First-principles data

With HSE06-D3(BJ)//r2SCAN+rVV10, we obtain for the reaction Ru(tmm)(CO)3 → Ru(tmm)(CO)2* + CO (Ru(tmm)(CO)3 = tricarbonyl(trimethylenemethane)ruthenium) at a full inhibitor layer of acetylacetone (enol) (bound by Hacac + OH* → C5H7O2* + H2O; 2.8 per nm²), less one molecule per cell, on (0001) surface of wurtzite CoO bearing 5.7 bridging OH groups per square nanometre, representing cobalt native oxide (supercell area of 1.40 nm²) (remark: not checked against measurements) an E(adsorbed products) − E(separated reactants) of 1.10 eV and a ΔE<sub>r</sub> for non-interacting reactants going to non-interacting products of 0.82 eV.
Calculations on the reaction WF6 → WF5* + F* on clean Mo(110) (supercell area of 1.12 nm²) with rev-vdW-DF2//r2SCAN+rVV10 (remark: not checked against measurements) yield an E(adsorbed products) − E(separated reactants) of -2.49 eV.
Calculations on the reaction C3H9OSi* + H* → C3H10OSi at a full inhibitor layer of (dimethylamino)trimethylsilane (bound by SiMe3(NMe2) + H* → SiC3H9* + C2H7N; 2.5 per nm²) on amorphous Si2N2O with 1.7 NH2, 3.4 OH and 3.4 NH per nm² (1.18 nm² cell) with rev-vdW-DF2//r2SCAN+rVV10 (remark: r2SCAN+rVV10 missed its lab check on layers' densities and losses; its edge-sharing tetrahedra may be unusually reactive; one patch of a glass that a learned potential made; the slab has a lower form) yield an energy of reaction to the separated products of 3.64 eV.
With optB88-vdW//rev-vdW-DF2, we obtain for the reaction Al(CH3CH(CH2)CH3)3I* + TaI4* → Al(CH3CH(CH2)CH3)2I* + Ta(CH3CH(CH2)CH3)I4* on Al-terminated Al3Ta(110) (remark: this method puts whole depositions too far uphill) a Δ<sub>r</sub>E for separately adsorbed species of 0.85 eV.
With r2SCAN+rVV10, we obtain for the reaction AcOH → C2H3O2* + H* (by C-H scission; AcOH = acetic acid) on clean W(110) (supercell area of 1.13 nm²) (remark: not checked against measurements) a ΔE, separated reactants → adsorbed products, annealed surface of -2.24 eV.
With HSE06-D3(BJ)//r2SCAN+rVV10, we obtain for the reaction O-H* + HfCl4 → O-HfCl3* + HCl on amorphous Al<sub>2</sub>O<sub>3</sub> with 7.2 OH/nm² (supercell area of 1.11 nm²) (remark: not checked against measurements; one patch of a glass that a learned potential made; other bonds change too; the slab has a lower form) an E(adsorbed products) − E(separated reactants) of -1.91 eV, a ΔE<sub>r</sub> for non-interacting reactants going to non-interacting products of -1.62 eV and an E<sub>des</sub> of the gaseous product of 0.29 eV.
Calculations on the reaction N-H* + Ru(dmpd)2 → N-Ru(dmpd)* + Hdmpd (Ru(dmpd)2 = bis(2,4-dimethylpentadienyl)ruthenium) on AlN(0001), with NH2 on three in four of the top Al atoms and NH3 on the rest (1.00 nm² cell) with ωB97M-V//r2SCAN+rVV10 (remark: not checked against measurements; the polar slab has an unscreened field) yield an E(adsorbed products) − E(separated reactants) of 1.78 eV, a ΔE<sub>r</sub> for non-interacting reactants going to non-interacting products of 3.04 eV, an annealed-surface reaction energy, separated reactants to separated products of -0.29 eV and an E<sub>des</sub> of the gaseous product of 1.26 eV.
Calculations on the elementary step ScBr<sub>3</sub>* + AlH<sub>2</sub>* → AlH<sub>2</sub>Br* + ScBr<sub>2</sub>* on Al/Sc-terminated Al<sub>3</sub>Sc(111) with optB88-vdW//rev-vdW-DF2 (remark: this method puts whole depositions too far uphill) yield a Δ<sub>r</sub>E for separately adsorbed species of 1.11 eV.
Calculations on the reaction N-H* + Ru(EtCp)2 → N-Ru(EtCp)* + EtCpH (Ru(EtCp)2 = bis(ethylcyclopentadienyl)ruthenium) at a full inhibitor layer of butyltrihydroxysilane (bound by Si(nBu)(OH)3 + NH2* → SiC4H11O3* + NH3; 3.4 per nm²), less one molecule per cell, on a-Si<sub>3</sub>N<sub>4</sub> with 4.3 NH<sub>2</sub>/nm² and 4.3 NH/nm² (supercell area of 1.16 nm²) with r2SCAN+rVV10 (remark: not checked against measurements; its edge-sharing tetrahedra may be unusually reactive; one patch of a glass that a learned potential made; the reference layer relaxed to a lower form; the separated products may be too high; the slab has a lower form) yield a ΔE<sub>r</sub> for non-interacting reactants going to non-interacting products of 2.35 eV.
Calculations on the reaction Si-CH3 + H2 → Si-H + CH4 of one molecule with one Si-CH3 bond in methyl-terminated OSG (SiCOH) with Me/Si ≈ 0.33 (Si<sub>30</sub>C<sub>10</sub>O<sub>55</sub>H<sub>30</sub> cell) (lowest obtained in a survey of bonds of the same type) with r2SCAN on r2SCAN+rVV10 geometries (remark: the same calculation in r2SCAN+rVV10 missed its lab check on reaction energies; the glass is a bond-switching model) yield a reaction energy (relative to the gas-phase molecule and pristine glass, by-product in the gas phase, negative if exothermic) of -0.31 eV.
With rev-vdW-DF2, we obtain for the reaction cyclo[C(CF3)CHC(CF3)OSiHO]* → SiHOC(CF3)(CHC(CF3)(O))* on Rh(111) (remark: not checked against measurements) a Δ<sub>r</sub>E for separately adsorbed species of 0.40 eV.
With r2SCAN+rVV10, we obtain for the reaction SiMe3(NEt2) → SiMe3* + NEt2* (SiMe3(NEt2) = (diethylamino)trimethylsilane) on amorphous HfO<sub>2</sub> with 6.7 OH/nm² (supercell area of 1.19 nm²) (remark: not checked against measurements; a product has no bond to the surface, and might desorb; one patch of a glass that a learned potential made) an E(adsorbed products) − E(separated reactants) of -0.62 eV.
With optB88-vdW//rev-vdW-DF2, we obtain for Ti(NH<sub>2</sub>)I* dissociation to Ti(NH<sub>2</sub>)* + I* on the TiN(100) surface exposing both N and Ti (remark: this method puts whole depositions too far uphill) a Δ<sub>r</sub>E for separately adsorbed species of 1.39 eV.
With optB88-vdW//r2SCAN+rVV10, we obtain for the reaction O-H* + MoO2Cl2 → O-MoO2Cl* + HCl at a full inhibitor layer of trimethoxy(propyl)silane (bound by Si(nPr)(OMe)3 + H* → SiC5H13O2* + CH4O; 2.3 per nm²) on hydroxylated m-ZrO<sub>2</sub>(-111) with 4.5 × 10¹⁴ bridging OH/cm² (supercell area of 1.33 nm²) (remark: not checked against measurements; other bonds change too) an E(adsorbed products) − E(separated reactants) of 0.75 eV and a ΔE<sub>r</sub> for non-interacting reactants going to non-interacting products of -0.04 eV.
Calculations on SiH* + * → H* + Si* on Ru(10-15), with * a surface site with RPBE//rev-vdW-DF2 (remark: not checked against measurements) yield a Δ<sub>r</sub>E for separately adsorbed species of -0.41 eV.
With r2SCAN+rVV10//rev-vdW-DF2, we obtain for the reaction CHCH2CH2C* → CCH2CH2C* + H* on Ir(111) (remark: not checked against measurements) a Δ<sub>r</sub>E for separately adsorbed species of -0.70 eV.